First-principles data

[HSE06] Ag2Cu2Pd5Sn3 [Imm2, No. 44], -1.2% uniaxial strain along [001]: computed band gap = 0.00 eV
[HSE06] ordered In0.6Ga0.4As [P4/mmm, No. 123], on the lattice of In3Ga2Sb5: computed band gap = 0.00 eV
[HSE06] CuCr5Se8 [F-43m], -2.4% biaxial strain in the (001) plane: computed band gap = 0.00 eV
[r2SCAN] Ba6Bi3S2 [I4/mmm, No. 139]: computed band gap = 0.00 eV